compound, symmetry, system, method, remark, result
orthorhombic In2Ga2P3Sb, Cmm2, -, MS1, -, average electron effective mass 0.06 mₑ
rhombohedral Zn2Ga3AlO8, R-3m, -, WC, doubtful: it includes the strain energy of another functional's geometry, enthalpy of formation -2.19 eV/atom
trigonal SiGe4C, P3m1, P = 1.5 GPa, r2SCAN meta-GGA, -, minimum optical phonon frequency ω_min at the Γ point (imaginary modes negative) 68.71 1/cm
tetragonal Ti4WPd3, P4/mmm, -, r²SCAN+SOC, -, enthalpy of formation -0.40 eV/atom
delafossite LuAgO2, R-3m, -, HSE06 hybrid DFT, -, average volume per atom 15.8 A^3/atom
tetragonal LaAgMg3In2, P-4m2, -, r2SCAN meta-GGA, -, average volume per atom 25.1 A^3/atom
B4PAsSb2, I-42m, -, TM, -, average volume per atom 14.9 A^3/atom
cubic NbOsBi, F-43m, -, PET-OMat-S (machine-learned potential), -, average volume per atom 21.5 A^3/atom